[DFT-LDA] K2PtO2 [Cmc21, #36] (remark: doubtful): electron effective mass m* = 1.73 m_e
[AK13] PbZn3Se2Te2 [Amm2]: electron effective mass m* = 0.42 m_e
[r2SCAN+D3(BJ)] ZrGeO4 [Pmn21]: electron effective mass m* = 0.43 m_e
[DFT (PBEsol)] Lu4S2TeSeH4 [C2/m, #12] (remark: doubtful): electron effective mass m* = 0.45 m_e
[mBJ] La3YO8 [Cm, #8]: electron effective mass m* = 3.76 m_e
[TASK] InAl3P2SbAs [Cm]: electron effective mass m* = 0.26 m_e
[r2SCAN meta-GGA] InGaS2 [C2/c]: electron effective mass m* = 0.30 m_e
[DFT (PBEsol)] SrZnSeO5 [C2/c, #15]: electron effective mass m* = 0.34 m_e
[r2SCAN meta-GGA] La2CN2O2 [P-3m1] (remark: doubtful): electron effective mass m* = 1.40 m_e
[r2SCAN meta-GGA] Mg2Si2As3P [C2, #5]: electron effective mass m* = 0.35 m_e
[r2SCAN meta-GGA] Cs4Au2SbP [Amm2, #38]: electron effective mass m* = 0.47 m_e
[r2SCAN+D3(BJ)] Al3GaSe8 [P1]: electron effective mass m* = 0.33 m_e